r2SCAN meta-GGA run on MgTi3N4 (space group Cmmm) finished: reflectivity (450 nm) = 25 %, reflectivity (550 nm) = 19 %, reflectivity (633 nm) = 17 %, reflectivity (650 nm) = 21 %
r2SCAN meta-GGA run on monoclinic Na2PaTiS4 (space group P2/m, monoclinic) finished: density of states at the Fermi level = 0.041 per eV per atom
r2SCAN meta-GGA run on AuScSnS3 (space group Pnma) finished: first-neighbor distance r(Au–S) = 2.30 Å, first-neighbor distance r(Sc–S) = 2.58 Å, first-neighbor distance r(Sn–S) = 2.65 Å
r2SCAN meta-GGA run on cubic NdBe13 (space group Fm-3c, cubic) finished: atomic volume = 9.8 Å³ per atom
r2SCAN+rVV10 run on orthorhombic C16H12Br2N4O (space group Fdd2, orthorhombic) finished: modulus of the bromine nuclear quadrupole coupling e²Qq/h = 573 MHz, maximum bromine nuclear quadrupole resonance (NQR) frequency = 287 MHz
r2SCAN+rVV10 run on tetragonal Y4SbTe7 (space group P-4m2, tetragonal) finished: first-neighbor distance r(Sb–Te) = 3.10 Å, shortest Te–Te bond length = 3.10 Å, first-neighbor distance r(Y–Te) = 3.17 Å
r2SCAN meta-GGA run on cubic MgZrRhCu (space group F-43m, cubic) finished: first-neighbor distance r(Mg–Rh) = 2.76 Å, first-neighbor distance r(Zr–Cu) = 2.76 Å
r2SCAN + SOC run on monoclinic RaSn2Cl6 (space group C2/m, monoclinic) finished: spin-orbit-induced spin splitting in the valence band = 0.00 meV, spin-splitting parameter α of the valence band = 0.00 eV Å, spin splitting of the conduction band = 0.00 meV, SOC-induced spin-splitting parameter α (conduction band) = 0.00 eV Å
r2SCAN meta-GGA run on tetragonal Ni9PtGe2 (space group P4/mmm, tetragonal) finished: average Bader charge of Ni = 0.03 e, average Bader charge of Pt = -0.66 e, average Bader charge of Ge = 0.18 e
r2SCAN+rVV10 run on triclinic C4H9CaCl2N3O11 (space group P-1, triclinic) finished: first-neighbor distance r(O–H) = 0.97 Å, first-neighbor distance r(N–H) = 1.01 Å, first-neighbor distance r(C–H) = 1.08 Å, first-neighbor distance r(C–O) = 1.26 Å, first-neighbor distance r(C–N) = 1.33 Å, first-neighbor distance r(O–Cl) = 1.43 Å
r2SCAN meta-GGA run on cubic CaLaPtAu (space group F-43m, cubic) finished: lightness (L*) = 72, CIELAB red-green coordinate a* = -4, CIELAB b* (+ yellow, − blue) = 6, CIELAB chroma = 7
r2SCAN meta-GGA run on tetragonal Ba2NiPd3Sb4 (space group P-4m2, tetragonal) finished: average Bader volume of Ba = 25.8 Å^3, average Bader volume of Ni = 17.0 Å^3, average Bader volume of Pd = 22.1 Å^3, average Bader volume of Sb = 26.4 Å^3
r2SCAN+rVV10 run on monoclinic BaSrSiSe4 (space group P2_1/m, monoclinic) finished: electron effective mass at 8° from the c axis = 0.47 mₑ, effective electron mass in the b direction = 1.6 mₑ, electron eff. mass (8° off the (100) normal) = 2.0 mₑ
r2SCAN+rVV10 run on Tl3CeBi2S6 (space group C2/m) finished: average Bader charge of Tl = 0.60 e, average Bader charge of Ce = 1.86 e, average Bader charge of Bi = 1.36 e, average Bader charge of S = -1.06 e
r2SCAN meta-GGA run on Sr2PdIn6 (space group P-3m1) finished: palladium 4d occupation number per atom = 9.4, centroid of the occupied Pd 4d PDOS (EF = 0) = -3.00 eV, indium 5s occupation number per atom = 1.3, centroid of the occupied In 5s PDOS (EF = 0) = -5.26 eV, indium 5p occupation number per atom = 2.2, centroid of the occupied In 5p PDOS (EF = 0) = -2.59 eV
r2SCAN meta-GGA run on hexagonal Ta2Mn3Si (space group P6_3/mmc, hexagonal) finished: elastic stiffness constant C11 = 387 GPa, elastic stiffness constant C12 = 96.8 GPa, elastic stiffness constant C13 = 110 GPa, elastic stiffness constant C33 = 409 GPa, elastic stiffness constant C44 = 117 GPa